{"formula": "splitting of surface-bound CH3CH(CH3)OH into surface-bound CH3C(CH3)OH and H on the molybdenum (110) surface already carrying 2.3 cyclopentadienyl ligands per square nanometer", "case": "1.75 nm² surface supercell", "xc": "harmonic transition-state theory on RPBE//rev-vdW-DF2", "remark": "any barrier to entering the layer is left out; may be too fast, as any rise to the separated fragments isn't counted", "decadic logarithm of the reactive sticking coefficient at 300 °C in the absence of blocking by the layer": -18.6}
{"formula": "surface Co(CO)4 splitting into Co(CO)3 and CO, all adsorbed, on Co/Si-terminated CoSi(100) precovered with 3.4 CO per nm²", "case": "1.17 nm² surface supercell", "xc": "harmonic transition-state theory on r2SCAN+rVV10//rev-vdW-DF2", "remark": "the same calculation in rev-vdW-DF2 missed its lab check on clean surfaces' barriers; only an estimate, as no saddle converged; the slab's lower magnetic state isn't used; may be too fast, as any rise to the separated fragments isn't counted", "decadic logarithm of the reactive sticking coefficient at 300 °C in the absence of blocking by the layer": 0.0}